{"formula": "monolayer Sb2Te2Se stacked on monolayer SnS2", "xc": "HSE06 with r2SCAN's spin-orbit shift", "calculated lower sheet's gap [eV]": 2.457, "calculated upper sheet's gap [eV]": 0.762}
{"formula": "monolayer GaS stacked on monolayer BiI3", "xc": "HSE06 with r2SCAN's spin-orbit shift", "calculated lower sheet's gap [eV]": 2.164, "calculated upper sheet's gap [eV]": 3.297}